According to PBEsol+DMFT at 600 K with a fixed double counting, paramagnetic, Fe7ZnC in #119 (double counting: fixed, kelvin: 600) has a paramagnet's gap by DMFT of 0.0 eV, a paramagnet's largest lasting local moment along one axis by DMFT of 2.4 μB and a largest instantaneous local moment along one axis by DMFT of 2.71 μB.
At the PBEsol+DMFT at 600 K with a fixed double counting, paramagnetic level, NiAs-type manganese arsenide (double counting: fixed, kelvin: 600) shows a paramagnet's gap by DMFT of 0.0 eV, a paramagnet's largest lasting local moment along one axis by DMFT of 3.2 μB and a largest instantaneous local moment along one axis by DMFT of 3.44 μB. Measurements on MnAs (P63/mmc) find a band gap of 0 eV (metallic, no gap).
According to PBEsol+DMFT at 600 K with a fixed double counting, paramagnetic, Sc2VIr5B2 in P4/mbm (double counting: fixed, kelvin: 600) has a paramagnet's gap by DMFT of 0.0 eV, a mass enhancement by DMFT of 1.4, an electronic heat capacity coefficient γ by DMFT, per formula unit of 18.1 mJ/(mol K²), a paramagnet's largest lasting local moment along one axis by DMFT of 0.8 μB and a largest instantaneous local moment along one axis by DMFT of 1.92 μB.
At the PBEsol+DMFT at 600 K, paramagnetic level, LaAcTi2O6 in #155 (double counting: following, kelvin: 600) shows a paramagnet's gap by DMFT of 0.0 eV, a mass enhancement by DMFT of 2.2, an electronic heat capacity coefficient γ by DMFT, per formula unit of 27.5 mJ/(mol K²), a paramagnet's largest lasting local moment along one axis by DMFT of 0.5 μB and a largest instantaneous local moment along one axis by DMFT of 1.34 μB.